Calculated properties

We ran r2SCAN on HSE06 geometries on the P$_{\mathrm{Si}}$–C$_{\mathrm{N}}$ complex in beta-trisilicon tetranitride in #176 (charge -1, spin 1/2, on the N site with 3 Si at a mean 1.74 Å, about Cs symmetry, nucleus: Si with 4 N at 1.71 to 1.74 Å, 5.87 Å from the atom with the most spin, mean of 2 alike) (remark: this charge is never the stable one; the isotropic part lacks core polarization) and found that its Fermi-contact hyperfine coupling a for silicon-29 is -18.6 MHz and its ²⁹Si dipolar hyperfine coupling T (A∥ = a$_{iso}$ + 2T) is -0.97 MHz.

We ran RPBE on an isolated Mo atom on Cu(100) precovered with 1/4 monolayer of N (remark: not checked against measurements; the adatom is metastable, as it's lower once it enters or rearranges the surface; the added element's arrangement is assumed) and found that its adatom migration barrier for hopping in the most favorable direction is 1.528 eV.

When interstitial Li in Si-rich a-SiN:H (13 at.% H) (q = +1, midgap Fermi level, mean over the most stable site in each supercell) is calculated with PBEsol on r2SCAN geometries (remark: not checked against measurements; the glass is a bond-switching model), the solution energy with bulk lithium as the reference state is -1.05 eV and the solution energy relative to an isolated Li atom is -2.73 eV.

When a Zn atom (neighbours O at 1.93, 1.97 and 1.99 Å; H at 1.60 Å; nearest metal In at 2.82 Å; 1.6 Å from the defect) at interstitial H (charge -1; as H on metal; nearest metals Zn at 1.6 Å, In at 2.0 Å, Zn at 2.3 Å, Zn at 2.8 Å and In at 3.3 Å) in amorphous InZnO_x (In/Zn = 1/2) is calculated with LAK on r2SCAN geometries (remark: such values missed their lab check; a learned potential made the glass; usually not the lowest form at this charge), the ⁶⁷Zn C_Q is 16.4 MHz and the EFG asymmetry parameter η is 0.84.

We ran scalar-relativistic ωB97M-V on the Ru–Rh pair (neutral atoms, isolated) (lowest-lying state found, central collision (b = 0), energy in the centre-of-mass frame) (remark: not checked against measurements) and found that its turning-point distance for a collision energy of 1000 eV is 0.690 Å and its turning-point distance for a collision energy of 3000 eV is 0.4909 Å.

When the reaction InO(OH)(g) + e⁻ → In(OH)(g) + O⁻(g) is calculated with B2GP-PLYP-D3(BJ)//ωB97X-D3(BJ) (remark: not checked against measurements), the thermochemical threshold E$_{th}$(0 K) is 0.97 eV.

We ran PBE0-D3(BJ)//ωB97X-D3(BJ) on the gas-phase dissociative electron attachment e⁻ + SiHClBrI → SiHBrI + Cl⁻ (remark: not checked against measurements) and found that its thermochemical threshold E$_{th}$(0 K) is 0.91 eV.

When the cell's unreacted Si-H bonds (1, held in place) around the step Si-H* + Hf(NMe2)4 → Si-Hf(NMe2)3* + HNMe2 on Si$_{0.5}$Ge$_{0.5}$(100)-(2×1) with the single dangling bond of every dimer atom passivated by H (lateral cell size 1.2 nm²) is calculated with PBEsol Born charges (remark: not checked against measurements; one random arrangement of the alloy; the product may have lower forms; rough, from few k-points), the post-reaction IR intensity summed over their stretching modes, with the field perpendicular to the surface is 8 km/mol.

We ran r2SCAN+rVV10 on rescaled rev-vdW-DF2 geometries on P substituting for one Ru atom in the outermost plane of stepped Ru(10$\bar{1}$5) (remark: the same calculation in rev-vdW-DF2 missed its lab check on pure metals) and found that its ΔE$_{sub}$ (P from PH$_{3}$(g) − 3/2 H$_{2}$(g), Ru to Ru(s)) is -2.75 eV and its impurity segregation energy, E(this site) − E(same site type 3.9 Å deep) is -3.11 eV.

When a Zn atom (neighbours O at 1.97, 2.00 and 2.01 Å; H at 1.72 Å; nearest metal Zn at 2.77 Å; 1.72 Å from the defect) at interstitial H (charge -1; as H on metal; nearest metals Zn at 1.7 Å, Zn at 1.8 Å, Ga at 3.0 Å, Ga at 3.0 Å and Zn at 3.2 Å) in amorphous InGaZnO4 is calculated with LAK on r2SCAN geometries (remark: such values missed their lab check; a learned potential made the glass; usually not the lowest form at this charge), the ⁶⁷Zn C_Q is 32.1 MHz and the EFG asymmetry parameter η is 0.35.

We ran GGA-PBEsol on zinc and hafnium co-doped zinc blende GaN, 4.17 at.% Zn and 4.17 at.% Hf on the cation sublattice (zero stress, one Ga$_{44}$Zn$_{2}$Hf$_{2}$N$_{48}$ special quasirandom structure (SQS)) (remark: not checked against measurements) and found that its energy relative to the wurtzite-type (B4) structure is 21.9 meV per formula unit.

We ran optB88-vdW//rev-vdW-DF2 on HBr/C54-TiSi$_{2}$(131) (Si/Ti-terminated, axis convention a < b < c) (remark: the same calculation in rev-vdW-DF2 missed its lab check on binding energies; some starts fell apart, so it may be short-lived) and found that its Gibbs free energy change on adsorption (harmonic) at 200 °C and 10 Pa is 0.80 eV, its Gibbs free energy change on adsorption (harmonic) at 300 °C and 10 Pa is 1.00 eV and its Gibbs free energy change on adsorption (harmonic) at 400 °C and 10 Pa is 1.21 eV.

We ran HSE06 on r2SCAN geometries on a Ga atom (bonded to 5 O; to 4 O without the defect; 3.50 Å from the defect) at an O vacancy (charge +2; the missing O was bonded to 4 In; nearest metals In at 2.3 Å, In at 2.3 Å, In at 2.6 Å, In at 2.6 Å and In at 3.3 Å) in In-Ga-Zn oxide (amorphous, 4:2:3 metal atomic ratio) (remark: such values missed their lab check; a learned potential made the glass) and found that its nuclear quadrupole coupling constant C_Q of ⁷¹Ga is -24.5 MHz.

When an La_Hf–V_O pair at the 180° domain wall lying in the (010) plane of the polar o-phase (Pca2₁) of HfO$_{2}$ (opposite sign of tetragonal distortion in the two domains, no polar-layer offset, local Pbca structure, defect of charge +1 at fractional coordinates (0, 0, 0) and (-0.25, -0.25, 0.25) of the paraelectric parent, 3-coordinated oxygen site, wall area 53 Å² per defect, oxygen crosses the cation plane as the wall moves) is calculated with HSE06 on r2SCAN+rVV10 geometries (remark: not checked against measurements), the activation energy for motion of an equal area of pristine domain wall is 0.930 eV.

When F$_{\mathrm{i}}$ in cubic dysprosium sesquioxide is calculated with r2SCAN with HSE06 band edges (remark: a lower state may be missing; a further charge may be stable), the maximum stable charge state is 0.00 e and the q$_{min}$ (lowest stable charge state) is -1 e.

When the band of the antisymmetric B-H stretch of BH2 bonded to Si (one mode per cell) at the reacting site after the step BH3(g) → BH2* + H* (at an adatom and the nearest rest atom (bare Si and bare Si)) on clean Si(111)-2×2 with adatoms (1.5 nm² cell) is calculated with r2SCAN+rVV10 (remark: the product may have lower forms), the harmonic frequency ω is 2645 1/cm, the Morse-corrected vibrational frequency is 2544 1/cm and the harmonic frequency with H replaced by D is 1977 1/cm.

We ran CCSD(T)//ωB97X-D3(BJ) on the gas-phase dissociative ionization e⁻ + CH2NMe2 → CH3N(CH)CH3 + H⁺ + 2 e⁻ (parent molecule: dimethylaminomethyl radical) (remark: not checked against measurements) and found that its thermochemical threshold E$_{th}$(0 K) is 16.55 eV.

When wurtzite Al0.67Sc0.33N with As on 2.08% of the anion sites (stress-free, one quasi-random Al32Sc16N47As cell) is calculated with GGA-PBEsol (remark: the same calculation in r2SCAN+rVV10 missed its lab check), the thickness-mode electromechanical coupling coefficient kt² is 20.6 %.

When the Cu adatom on pseudomorphic 2 ML Ta/W(110) is calculated with r2SCAN+rVV10 (remark: the added element's arrangement is assumed), the d$_{min}$(adatom–Ta) at the saddle point of the lowest-energy hopping path is 2.52 Å, the transition-state height above the clean surface's topmost atom, for the lowest-barrier hop is 2.05 Å, the Bader charge at the saddle point for the most favorable hop is -0.35 e and the absolute value of the Hirshfeld-projected spin moment on the adatom, easiest-hop TS is 0.00 μ_B.

We ran ωB97M-V/SMD//B3LYP-D4 on the second transition state in the aqueous oxidation of the Si-Si bond of SiF2-Si on an edge of a ten-atom cage cut from silicon and capped with H, as on a (100) face (a cluster model of silicon) by peracetic acid (3 further explicit waters, etchant at 1 mol/L, multistep oxidation; at this point: Si-O forms, Si-Si breaks, O-O breaks and H transfer) and found that its Wiberg bond order between the central Si and the leaving Si is 0.72, its IAO atomic charge at the Si centre is 1.29 e and its IAO atomic charge on the departing Si atom is -0.01 e.

We ran ωB97X-D3(BJ) on an intermediate of the gas-phase ligand exchange RhCp(CO)2 + Al(CH3)3 → Rh(CH3)(CO)2 + Al(CH3)2Cp (singlet, with both the old and the new bonds, off the path) and found that its relative entropy at 298 K and 1 bar (vs. separated reactants) is -197.2 J/(mol K), its Rh–Al distance for the extra bond between the two reactants is 2.68 Å, its Rh-Al Mayer bond order (extra bond between the reactants) is 0.21 and its Hirshfeld charge of the first reactant fragment is 0.15 e.

We ran r2SCAN on r2SCAN+rVV10 geometries on reacted InMe3 (split into CH3In (on Ga and N), CH3 (on N) and CH3 (on Ga)) on clean GaN(10$\bar{1}$0) slab (surface concentration Γ = 1.01 nm⁻²) (remark: other products may be lower) and found that its adsorbate-induced vacuum level shift relative to the adsorbate-free surface is -0.60 eV.

When one Re atom on free-standing graphene with a divacancy whose 4 rim atoms are each terminated by one H is calculated with RPBE on r2SCAN+rVV10 geometries (remark: the same calculation in r2SCAN+rVV10 missed its lab check; the highest hop lies on one face, not in the crossing), the energy of the penetration transition state referenced to the adatom on the pristine sheet is -0.11 eV.

We ran r2SCAN+rVV10 on the reaction Mg-O + H2O → Mg-OH + H-O of one molecule with one Mg-O bond in amorphous CaMgSi2O6 (at one 2.1 Å bond picked for a low transition state, with the attacked Mg bonded to 4 O, and the leaving O to 1 Si, 1 Mg and 2 Ca at angles of 92°, 97° and 110° to the bond) (remark: a learned potential made the glass; other bonds change too; the molecule falls apart with next to no barrier; includes a lasting rearrangement of the glass) and found that its zero-point contribution to the energy of reaction (referenced to the isolated molecule and pristine glass) is 0.09 eV.

When the gas-phase dissociative electron attachment e⁻ + SnCl3(NHtBu) → SnCl2(NHtBu) + Cl⁻ is calculated with B2GP-PLYP-D3(BJ)//ωB97X-D3(BJ) (remark: not checked against measurements), the thermochemical threshold E$_{th}$(0 K) is 0.00 eV.

We ran HSE06+rVV10 on r2SCAN+rVV10 geometries on single Rh atom on S-deficient freestanding monolayer 1T-HfS$_{2}$, with a closest pair of S atoms removed from the top and bottom surfaces (remark: the same calculation in r2SCAN+rVV10 missed its lab check) and found that its E$_{b}$ at the lowest-energy site, relative to the free atom (positive = bound) is 6.35 eV, its E$_{TS}$ (through-sheet penetration, free atom = 0) is -4.56 eV, its energy at the most stable site relative to an adatom on the pristine sheet is -2.41 eV and its energy of the penetration transition state referenced to the adatom on the pristine sheet is -0.62 eV.

We ran HSE on a vacancy of Cl in free-standing monolayer ZrNCl (β) (remark: a carrier spreads over the cell; such sites, shapes and spins missed their lab check) and found that its spin magnetic moment per supercell, charge state 0 is 1 μ_B.

When an O atom (neighbours Zn at 2.00 Å (which has 4 O), Zn at 2.03 Å (4 O), In at 2.08 Å (4 O), In at 2.20 Å (5 O); 2.93 Å from the defect) at an O vacancy (charge 0; the missing O was bonded to 2 In and 2 Zn; nearest metals Zn at 1.8 Å, In at 1.9 Å, Zn at 2.2 Å, In at 2.5 Å and In at 2.9 Å) in amorphous In-Ga-Zn oxide (In:Ga:Zn = 2:1:2) is calculated with r²SCAN (remark: such values missed their lab check; a learned potential made the glass; it may ionize in a larger cell), the ¹⁷O QCC (C_Q) is -2.38 MHz and the EFG asymmetry parameter η is 0.88.

When a 3-layer stack of WSi2N4 in AbBcBbA BcCaCcB CaAbAaC stacking (stacking listed bottom to top, anions in uppercase) is calculated with DFT-LDA (remark: not checked against measurements), the fixed lattice constant (a = a$_{monolayer}$) is 2.885 Å, the Δφ (electrostatic potential in vacuum, above minus below) is 280.1 mV and the 2D polarization P$_{z}$ (+z upward, normal to the layers) is 2.480 pC/m.

We ran a collision-limit estimate on PBE0-D3(BJ) on the gas-phase reaction Si(NEt2)4 → Si(NEt2)3 + NEt2 (remark: not checked against measurements) and found that its upper-limit estimate of log10(k$_{∞}$ / s⁻¹) at T = 200 °C is -19.7, its upper-limit estimate of log10(k$_{∞}$ / s⁻¹) at T = 300 °C is -12.4 and its upper-limit estimate of log10(k$_{∞}$ / s⁻¹) at T = 400 °C is -7.4.

We ran r²SCAN on Cu$_{\mathrm{Hf}}$ in ferroelectric orthorhombic hafnium(IV) oxide and found that its Bader charge on Cu for defect charge state q = +4 is 1.39 e, its Bader charge on Cu for defect charge state q = +3 is 1.36 e, its Bader charge on Cu for defect charge state q = +1 is 1.44 e, its Bader charge on Cu for defect charge state q = -1 is 1.44 e, its Bader charge on Cu for defect charge state q = -2 is 1.24 e and its Bader charge on Cu for defect charge state q = -3 is 0.74 e.

When gaseous GeCl2(C2H4) (name: dichloro(ethylene)germanium) is calculated with ωB97M-V without VV10//ωB97X-D3(BJ), the dipole moment is 3.38 D.